First-principles data

| Compound | Space group | System | Theory | Remark | ⁶⁹Ga isotropic hyperfine coupling [MHz] | Ga-69 dipolar hyperfine constant A_dip (A∥ = A_iso + 2A_dip) [MHz] |
|---|---|---|---|---|---|---|
| wurtzite GaN | P63mc | Ca on Ga's site next to interstitial Li, charge +1, spin 1/2, about Cs symmetry, nucleus: Ga with 4 N at 1.93 to 1.95 Å, 3.27 Å from the atom with the most spin | r2SCAN on HSE06 geometries | the isotropic part lacks core polarization; in a test radical the isotropic part was over 25% off the all-electron value | -13.2 | 0.56 |
| β-Ga2O3 | C2/m, monoclinic | Hf atom occupying a Ga lattice site paired with a native O interstitial, charge 0, spin 1/2, on the Ga site with 6 O at a mean 2.00 Å, about C1 symmetry, nucleus: Ga with 6 O at 1.86 to 2.19 Å, 3.34 Å from the atom with the most spin | HSE | this charge is never the stable one; the isotropic part lacks core polarization | -30.5 | 0.88 |